Task: estimate the DFT-HSE06 result for CuCl(110) (F-43m) on ZnS(110) (F-43m) (remark: not checked against measurements).
Answer: ΔEv (CuCl relative to ZnS) 1.04 eV and ΔEc (CuCl relative to ZnS) -0.01 eV

Q: What does r2SCAN+rVV10 give for Fd-3m ZrW2(111) on Cmc21 Si2N2O(110)?
A: The d_min (film–substrate) is 2.24 Å and the interface dipole (ID) is -0.93 eV.

Task: estimate the r2SCAN+rVV10 with HSE06 band edges result for the Pt(111)/Al2O3(100) (β-gallia type) interface.
Answer: φBn 3.80 eV

Q: What does r2SCAN+rVV10 give for the Pt(110)–ML MoS2 interface?
A: The work of separation without relaxation is 1.820 J/m2, the interlayer spacing at the contact is 2.172 Å, the work function Φ of the contact is 5.407 eV and the sheet-induced vacuum level shift is -0.368 eV.

Q: What does r2SCAN+rVV10 give for Li2CeP2(0001) (P-3m1) on a ZrO2(111) (Fm-3m) substrate?
A: The work per unit area to separate the interface into two free surfaces is 0.65 J/m2, the d_min (film–substrate) is 1.93 Å and the interface dipole (ID) is -1.23 eV.

Q: What does r2SCAN+rVV10 give for Pm-3n Mo3Ge(110) on Immm RbO(001) (remark: this method failed a lab check: work of separation)?
A: The work per unit area to separate the interface into two free surfaces is 0.51 J/m2.

Q: What does DFT-r2SCAN give for crystalline Ti3W on amorphous HfO2 with 2 O/nm² between them (remark: a learned potential made the glass; this method failed its lab check)?
A: The EWF is 3.620 eV.

Task: estimate the r2SCAN+rVV10 result for ScGe(010) (Cmcm) on a Cr2AlC(10-10) (P63/mmc) substrate.
Answer: work per unit area to separate the interface into two free surfaces 1.62 J/m2, d_min (film–substrate) 2.10 Å and interfacial contact potential -1.58 eV